Computed values

Crystal; Case; Functional; Remark; Result
amorphous InGaO_x (In/Ga = 3/1); O atom (bonded to 3 In at 2.03 to 2.07 Å), defect-free, melt-quenched sample 2; r²SCAN; "such values missed their lab check; a learned potential made the glass"; "electric quadrupole coupling constant C_Q of the O-17 nucleus 5.41 MHz; asymmetry parameter of the nuclear quadrupole interaction 0.16"
amorphous In-Zn oxide (In:Zn = 5:1); O atom (bonded to 4 In at 2.12 to 2.27 Å), defect-free, quenched sample 2; r2SCAN with semicore states; "such values missed their lab check; a learned potential made the glass"; electric quadrupole coupling constant C_Q of the O-17 nucleus -2.15 MHz
amorphous 4:2:3 indium-gallium-zinc oxide; O atom (bonded to 2 In and 1 Ga at 1.79 to 2.19 Å), defect-free, melt-quenched sample 6; r²SCAN; "such values missed their lab check; a learned potential made the glass"; "electric quadrupole coupling constant C_Q of the O-17 nucleus -4.35 MHz; asymmetry parameter of the nuclear quadrupole interaction 0.75"
non-crystalline InGaZnO4 formed by cooling at 3 kelvin per picosecond; "O atom (bonded to 1 In and 3 Zn; 2.96 Å from the defect) at an O vacancy (charge 0; the missing O was bonded to 3 In; nearest metals In at 1.9 Å, In at 2.0 Å, In at 2.1 Å, Zn at 2.9 Å and Ga at 3.4 Å)"; HSE06 on r2SCAN geometries; "such values missed their lab check; a learned potential made the glass"; electric quadrupole coupling constant C_Q of the O-17 nucleus -2.74 MHz
amorphous 3:1:2 indium-gallium-zinc oxide; O atom (bonded to 1 In, 1 Ga and 1 Zn at 1.83 to 2.21 Å), defect-free, melt-quenched sample 1; HSE06 on r2SCAN geometries; "such values missed their lab check; a learned potential made the glass"; electric quadrupole coupling constant C_Q of the O-17 nucleus 3.30 MHz
amorphous 2:2:1 indium-gallium-zinc oxide; O atom (bonded to 1 In and 2 Ga at 1.85 to 2.10 Å), defect-free, melt-quenched sample 3; LAK on r2SCAN geometries; "such values missed their lab check; a learned potential made the glass"; electric quadrupole coupling constant C_Q of the O-17 nucleus 5.05 MHz
amorphous 1:3:2 indium-gallium-zinc oxide; "O atom (bonded to 2 Ga and 1 Zn; 3.70 Å from the defect) at interstitial H (charge -1; as a hydroxyl; nearest metals Zn at 2.5 Å, In at 2.7 Å, Ga at 2.8 Å, In at 2.8 Å and In at 3.0 Å)"; HSE06 on r2SCAN geometries; "such values missed their lab check; a learned potential made the glass; metals trap two of the electrons, and in HSE06 such forms are almost never as stable as charge +1; includes a lasting rearrangement of the glass"; electric quadrupole coupling constant C_Q of the O-17 nucleus 5.53 MHz
amorphous 10:1:1 indium-gallium-zinc oxide; "O atom (bonded to 2 In and 1 Zn; 3.02 Å from the defect) at an O vacancy holding two H (charge 0; as two H on metals; the missing O was bonded to 3 In; nearest metals In at 1.7 Å, In at 2.3 Å, In at 2.3 Å, In at 3.1 Å and In at 3.6 Å)"; LAK on r2SCAN geometries; "such values missed their lab check; a learned potential made the glass"; electric quadrupole coupling constant C_Q of the O-17 nucleus 4.13 MHz
amorphous 5:1:6 indium-gallium-zinc oxide; "O atom (bonded to 3 In and 1 Ga; 3.42 Å from the defect) at an O vacancy (charge +2; the missing O was bonded to 2 In and 2 Zn; nearest metals Zn at 1.9 Å, In at 2.2 Å, In at 2.3 Å, Zn at 2.6 Å and Ga at 3.2 Å)"; r²SCAN; "such values missed their lab check; a learned potential made the glass; the sign means little, as η is near 1"; "electric quadrupole coupling constant C_Q of the O-17 nucleus -1.69 MHz; asymmetry parameter of the nuclear quadrupole interaction 0.93"
amorphous 1:1:2 indium-gallium-zinc oxide; O atom (bonded to 2 Ga and 2 Zn at 1.86 to 2.18 Å), defect-free, melt-quenched sample 3; r2SCAN with semicore states; "such values missed their lab check; a learned potential made the glass"; electric quadrupole coupling constant C_Q of the O-17 nucleus -2.77 MHz
amorphous In-Ga-Zn oxide (In:Ga:Zn = 2:1:1); "O atom (bonded to 2 In and 2 Ga; 3.18 Å from the defect) at interstitial H (charge +1; as a hydroxyl; nearest metals In at 2.6 Å, In at 2.8 Å, Ga at 2.8 Å, In at 2.9 Å and Ga at 3.1 Å)"; r²SCAN; "such values missed their lab check; a learned potential made the glass"; "electric quadrupole coupling constant C_Q of the O-17 nucleus 2.28 MHz; asymmetry parameter of the nuclear quadrupole interaction 0.47"
amorphous InGaO_x (In/Ga = 1/1); "O atom (bonded to 1 In and 2 Ga; to 3 Ga without the defect; 1.90 Å from the defect) at an O vacancy (charge +2; the missing O was bonded to 2 In and 1 Ga; nearest metals In at 2.1 Å, In at 2.4 Å, Ga at 2.6 Å, Ga at 3.6 Å and In at 3.7 Å)"; r²SCAN; "such values missed their lab check; a learned potential made the glass; includes a lasting rearrangement of the glass"; "electric quadrupole coupling constant C_Q of the O-17 nucleus 5.95 MHz; asymmetry parameter of the nuclear quadrupole interaction 0.11"